Calculated properties

* GaVO$_3$ in R$\bar{3}$: r2SCAN+U K$_0$ 229 GPa